DFT results

crystal	symmetry	system	theory	remark	net spin moment [μB/atom]	experiment
CrPS4	C2/m	-	rev-vdW-DF2	-	0.50	-
tetragonal Ni3Co3Sb2	P4mm	uniaxially strained by +1% along [100]	DFT (PBEsol)	-	0.14	-
triclinic V6NiFe2O18	P-1	-	DFT (r2SCAN)	-	0.37	-
trigonal Mn2CaPAs	P3m1	-	r²SCAN+rVV10	-	0.00	-
tetragonal Cu3Co3Fe2	P4mm	-	DFT (r2SCAN)	-	1.41	-
orthorhombic Ni3CoB2	Fmm2	under biaxial strain of -0.75% in the (001) plane	DFT (PBE)	-	0.14	-
Mg2VO4	Fd-3m	spins alternating (001) planes	DFT (LDA)	-	0.00	-
fcc Ni	-	-	DFT (LDA)	-	0.57	saturation moment per atom = 0.6 μB (bulk)
tetragonal MnLaSbO	P4/nmm	cell parameters taken from LaZnSbO	DFT (LDA)	-	0.85	-
rhombohedral NiMn5O8	R-3m	-	DFT (PBEsol)	not the ground state; doubtful: the cells may be in different spin or electronic states, so their differences needn't come from the stated change	1.36	-
orthorhombic FeSnGe	Ima2	ferromagnetically ordered	PBE+D2	-	0.49	-
tetragonal PtTaMn6N2	P4/mmm	cell parameters taken from Mn6RuPtN2	LAK	-	1.82	-